Computed values

Al(N(CH3)2)(hfac) adsorbed on Al/Cu-terminated η2-CuAl(001) (axes b < c < a), hfac: hexafluoroacetylacetonate by RPBE//rev-vdW-DF2 (remark: the same calculation in rev-vdW-DF2 missed its lab check) → energy of formation with respect to Al(s), CH4(g), NH3(g), H2O(g), HF(g) and H2(g) 10.91 eV
H interstitial close to the Ge(001)/HfO2 interface, 2.3 Å into the Ge from interface 2, the lower (001) face of Ge against HfO2, bonded to 2 Ge at charge +1, bonded to 1 Ge at charge -1, Fermi level at the VBM of Ge, against H2 molecules by HSE06 (remark: one site in one model; not checked against measurements) → formation energy of the +1 charge state 1.13 eV, formation energy of the 0 charge state 1.56 eV
CCNH* on Pt(111) by RPBE//rev-vdW-DF2 (remark: the same calculation in rev-vdW-DF2 missed its lab check) → E_form (ref. CH4(g), NH3(g), H2(g)) 4.22 eV
substitutional fluorine impurity (F_O) in amorphous In-Ga-Zn-O of composition In:Ga:Zn = 3:1:2, fourfold oxygen site, In–O bonds of 2.08, 2.16, 2.20 and 2.28 Å before substitution, εF at the CBM, ½F2 and ½O2 as references by r2SCAN (remark: a learned potential made the glass; not checked against measurements; one site in one model) → energy required to form the defect in charge state +1 -0.92 eV